Calculated properties

compound; symmetry; system; method; remark; result
second transition state in the aqueous cleavage of the Si-N bond of SiF3-N(SiH3)2 (a cluster model of silicon nitride) by water (helped by acetic acid); -; "3 further explicit waters, etchant at 1 mol/L, associative path; at this point: H transfer"; ωB97M-V/SMD//B3LYP-D4; -; "Wiberg bond index of the Si–N bond to the leaving group 0.74; IAO atomic charge at the Si centre 1.97 e; IAO charge on the leaving N -1.33 e"
the reaction RhCl2* → RhCl* + Cl* on Rh(100); -; -; RPBE//rev-vdW-DF2; this method puts whole depositions too far uphill; ΔE of reaction with adsorbates at infinite separation -0.45 eV
Ga vacancy near the Al2O3/In0.5Ga0.5As(110) interface; -; in In0.5Ga0.5As, 9.1 Å off interface 2, lower face (110) of In0.5Ga0.5As against Al2O3, bonded to 4 As; TASK; "one site in one model; shallow levels aren't counted; the defect moves or rebonds away from this site"; "preferred charge state in the p-type limit (Fermi level at the In0.5Ga0.5As VBM) 1 e; q(EF = E_CBM), In0.5Ga0.5As -3 e"
monoclinic HfO2; P21/c; Sr on Hf's site next to a vacancy of O, charge +1, spin 1/2, on the O site with 3 Hf at a mean 2.08 Å, about C1 symmetry, nucleus: O with 3 Hf at 2.04 to 2.20 Å, 2.97 Å from the atom with the most spin; HSE06; this charge is never the stable one; p-projected spin magnetization within the atom's PAW sphere 0.017 electrons
gas-phase oxidative addition Rh(MeCp) + CH3CH2I → Rh(C2H5)(MeCp)I; -; -; ωB97M-V//ωB97X-D3(BJ); this method missed its lab check on transition metals' reaction enthalpies; "enthalpy of reaction at 298 K -252.2 kJ mol⁻¹; reaction Gibbs energy ΔrG at 100 °C and 1 bar -176.3 kJ mol⁻¹; reaction Gibbs energy ΔrG at 200 °C and 1 bar -155.6 kJ mol⁻¹; reaction Gibbs energy ΔrG at 300 °C and 1 bar -134.9 kJ mol⁻¹; reaction Gibbs energy ΔrG at 400 °C and 1 bar -114.4 kJ mol⁻¹"
gallium phosphide; -; gold replacing gallium, lowest-energy structure taken separately for each charge; r2SCAN; "the spin is unsure; not checked against measurements"; "relaxation volume ΔV_rel of the 0 charge state 2.6 Å3; (dE_f/dε_∥)_min over orientations, (001) biaxial strain, tension positive, q = 0 -54 meV/%; (dE_f/dε_∥)_max over orientations, (001) biaxial strain, tension positive, q = 0 2 meV/%; strain sensitivity of the defect formation energy under [110] uniaxial tensile stress, signed minimum over orientations (q = 0) -65 meV/%; strain derivative of the defect formation energy for uniaxial stress along [110] (tensile strain positive), charge state 0, maximum over defect orientations 12 meV/%"
AlI(ads) → Al(ads) + I(ads) on Ni2Al3(10-11) (Al termination); -; -; optB88-vdW//rev-vdW-DF2; the same calculation in rev-vdW-DF2 missed its lab check; "barrier height from the adsorbed reactant to the transition state 0.17 eV; TS energy vs. gas-phase reactant -2.14 eV"
near-interfacial O_i defect in an a-ZrO2/a-Al2O3 stack; -; charge-dependent bonding (+2: 2 Al + 1 O, -2: 3 Al), 2.6 Å within a-Al2O3 from interface 2; r2SCAN; "one site in one model; the defect moves or rebonds away from this site; not converged with the cell's size; its depth differs with its charge; the same calculation in HSE06 missed its lab check"; effective correlation energy U_eff at charge state -1 -0.08 eV